Simulation summary

## Hg2STe (I-42d, #122), in the Cd2STe lattice
r²SCAN results
lowest zone-center optical phonon frequency (negative if imaginary): 14.10 cm⁻¹

## Ag4Al (Immm, #71), at a pressure of 15 GPa
GAM results
lowest zone-center optical phonon frequency (negative if imaginary): 70.07 cm⁻¹

## VW2 (I4/mmm, #139), sheared by +1.5% between the [001] and [110] axes
HSE06 results
lowest zone-center optical phonon frequency (negative if imaginary): 162.2 cm⁻¹

## ZrTiCo2Cu2In2 (P-4m2, #115), +1.6% equibiaxial strain in (110), other strain components zero
PBEsol results
lowest zone-center optical phonon frequency (negative if imaginary): 56.42 cm⁻¹

## In3AlP2As2 (Amm2, #38), uniaxially strained by +1.5% along [001], zero transverse strain
HSE06 results
lowest zone-center optical phonon frequency (negative if imaginary): 49.73 cm⁻¹

## SnGe3Pb6 (I-4m2, #119)
HSE06 results
lowest zone-center optical phonon frequency (negative if imaginary): 16.18 cm⁻¹

## MgLaAuGe2 (I-4m2, #119)
PET-MAD-S 1.6 (machine-learned potential) results
lowest zone-center optical phonon frequency (negative if imaginary): 55.01 cm⁻¹

## Na2ZnO2 (R-3m)
HSE06 results
lowest zone-center optical phonon frequency (negative if imaginary): 99.21 cm⁻¹